formula	symmetry	functional	rigidity modulus [GPa]	modulus of elasticity in tension [GPa]	Poisson's ratio	density [g/cm^3]	bulk modulus (K) [GPa]	universal anisotropy index (5G_V/G_R + K_V/K_R − 6)	observed
rhombohedral Ca₄RhAg₃	R3̄m, No. 166	r2SCAN	21.0	54.8	0.31	5.17	47.2	0.06	-
monoclinic Sr₂GaSi	P2₁/m, No. 11	r2SCAN	29.4	70.7	0.20	3.85	39.3	0.21	-
Ga2BiSb	I-42d	r²SCAN+rVV10	29.8	74.6	0.25	6.52	49.9	0.49	-
Li2SrGeS4	I-42m	r2SCAN	25.5	64.4	0.26	2.98	43.9	0.28	density 3.027 g/cm³ (tetragonal, X-ray density)
tetragonal Rb₂Cu₂TiS₄	P4₂/mcm, No. 132	r2SCAN	22.1	55.2	0.25	3.79	36.3	0.33	-
triclinic Ni(UO₂)₂(AsO₄)₂·12H₂O	P1̄, No. 2	r²SCAN+U+rVV10	14.1	36.2	0.28	3.37	27.6	1.8	-
tetragonal Ca₄As₂N	I4/mmm, No. 139	r2SCAN	35.9	89.2	0.24	3.30	58.1	0.19	-
Sr2GaGeP	P21/m	r²SCAN+rVV10	23.6	59.2	0.25	4.12	39.3	0.53	-
Zn2Ni3O8	C2/m	r²SCAN+U	56.7	153	0.35	5.73	170	3.7	-
Cr3PdN	P-4m2	r2SCAN	80.5	204	0.27	7.31	148	0.07	-
orthorhombic La₂InSbO₇	Imma, No. 74	r2SCAN	78.7	203	0.29	6.68	164	0.04	-
TiCu3Ga	Cmcm	r2SCAN	52.4	141	0.34	7.91	150	4.0	-
orthorhombic CuPdSnS₄	Imma, No. 74	r2SCAN	33.8	90.0	0.33	5.17	89.3	0.97	-
tetragonal Nb₂Ga₅	P4/mbm, No. 127	r2SCAN	84.5	206	0.22	7.45	120	0.10	-
Cu3Sn(PO4)4	Pm	r2SCAN	28.2	70.3	0.24	3.84	38.4	9.1	-
Ta5Mn4P4	I4/m	r2SCAN	120	302	0.26	11.8	205	0.40	-